Simulation summary

| Compound | Symmetry | System | Theory | Remark | Result |
|---|---|---|---|---|---|
| cleavage of the Si–Cl bond in Si(SiH₃)₃–Cl (a cluster model of halogen-etched silicon) by HF in aqueous solution | - | 1 further explicit water, etchant at 1 mol/L, associative path | LC-ωPBE-D3(BJ)/SMD//B3LYP-D4 | this method missed its lab check; no saddle was found, so a constrained structure stands in for it; in ωB97M-V/SMD it lies below a neighboring minimum, so is no barrier from that side | ΔG(isolated reactants → transition state 2) for cleavage of the Si–Cl bond at 25 °C 49.1 kJ/mol |
| aqueous cleavage of the Si-O bond of Si(OSiH3)2(O⁻)-OSiH3 (a cluster model of SiO2 in an alkali) by water (helped by H3PO4) | - | 3 further explicit waters, etchant at 1 mol/L, associative path | ωB97M-V/SMD//B3LYP-D4 | this method missed its lab check | Gibbs energy of activation at 25 °C taken as the largest increase from the reactants or any preceding minimum 54.3 kJ/mol; log10 k (Eyring, per bond, k in s⁻¹, 25 °C, 1 M etchant) 3.3 |
| amorphous InGaZnO4 with 6.9 OH per nm² | - | band of the scissor of SiH2 bonded to two O (one mode per cell) at the reacting site after the step O-H* + O-SiH2(NHtBu)* → (O)2SiH2* + tBuNH2 (earlier: SiH2(NHtBu)2 binds at O-H and loses NHtBu as tBuNH2), 1.2 nm² cell | r²SCAN+rVV10 | not checked against measurements; one small patch, and a learned potential made the glass; the product may have lower forms | IR intensity per cell from the dynamic dipole normal to the surface 50 km/mol |
| gaseous ReO2F2 | - | name: difluorodioxorhenium | binary-encounter-Bethe (BEB) theory on G0W0 levels//ωB97X-D3(BJ) | not checked against measurements | total ionisation cross section σ_ion for 12 eV electrons 0.0744 Å²; total ionisation cross section σ_ion for 15 eV electrons 0.335 Å²; total ionisation cross section σ_ion for 20 eV electrons 1.89 Å²; total ionisation cross section σ_ion for 30 eV electrons 4.78 Å²; total ionisation cross section σ_ion for 50 eV electrons 7.78 Å²; total ionisation cross section σ_ion for 70 eV electrons 8.96 Å² |
| F on O's site in amorphous Ga-Zn oxide (Ga:Zn = 1:5) | - | - | DFT-HSE06 | a learned potential made the glass; not checked against measurements; a lower hop is often missed; one hop doesn't show how mobile it is | σ(E_m,min) over sites, F single hop, q = +1 0.42 eV |
| Ru(acac)2(CO)2 adsorbed on Ru(0001) precovered with 5.0 CH3 per nm² | - | 1.59 nm² cell, acac: acetylacetonate | rev-vdW-DF2 | - | shortest adsorbate-surface Ru-Ru bond length 2.95 Å; d_min(C–Ru), adsorbate C to surface Ru 1.90 Å; d_min(O–Ru), adsorbate O to surface Ru 2.05 Å; r_max(C–C), adsorbate-internal bonds 1.52 Å; r_max(Ru–O), adsorbate-internal bonds 2.13 Å; r_max(C–O), adsorbate-internal bonds 1.40 Å |
| tetragonal copper dialuminide | I4/mcm | randomly placed Ar atoms on Al sites, 2.9 per 100 lattice sites, or 4% of the Al sites | r²SCAN on PBEsol geometries | many defects may have changed form on relaxing | density of states at the Fermi level 0.31 states/(eV atom) |
| amorphous SnO2 | - | reaction Sn-O + CH3OH → Sn-OCH3 + H-O of one molecule with one Sn-O bond, at one 1.93 Å bond picked for a low transition state, with the attacked Sn bonded to 5 O, and the leaving O to 2 Sn at an angle of 141° to the bond | r²SCAN+rVV10 | not checked against measurements; a learned potential made the glass; other bonds change too; the search is unsure in glasses with a metal | energy of the molecular precursor state relative to the gas-phase molecule plus the empty glass 0.72 eV |
| *CH₃CH₂OH → *CH₃CHOH + *H on Mo(110) predosed with oxygen to 10.7 atoms nm⁻² | - | 1.12 nm² cell | optB88-vdW//rev-vdW-DF2 | the same calculation in rev-vdW-DF2 missed its lab check on clean surfaces' barriers; the layer has a lower arrangement that the search missed | activation energy from the adsorbed reactant 1.31 eV; ΔE_a,app (covered − clean), with gas-phase reference states 0.29 eV |
| O vacancy near the interface of amorphous Al₂O₃ on monolayer WSe₂ | - | 1.7 Å into the amorphous Al2O3 from interface 1, at a site bonded to 3 Al | HSE06+D3(BJ) | one site in one model; not converged with the cell's size; a lower structure may be missing; this method missed its lab check; includes rebonding | ΔQ between the relaxed geometries of charge states +2 and 0 13.1 amu^½ Å |
| vapor-phase conversion of Al(CH₃)₂Cl and SiCl(CH₃)₃ into Al(CH₃)Cl₂ and Si(CH₃)₄ by exchange of ligands | - | - | ωB97X-D3(BJ) | - | d(Al-C) for the reacting bond of reactant 1 1.94 Å; Al-C Mayer BO (reacting bond, reactant 1) 1.10; q(Al) (Hirshfeld, reactant 1) 0.58 e; length of the reacting Si–Cl bond in the second reactant 2.08 Å; Mayer bond order of the second reactant's reacting silicon–chlorine bond 1.09; Hirshfeld charge of the silicon atom in the second reactant 0.39 e |
| lanthanum and phosphorus co-doped Hf₀.₅Zr₀.₅O₂, monoclinic P21/c polymorph, 6.25% and 6.25% of cation sites respectively | - | stress-free, one quasi-random Hf14Zr14La2P2O64 cell | DFT-r2SCAN | not checked against measurements | theoretical bandgap energy (counting any defect levels) 4.2 eV |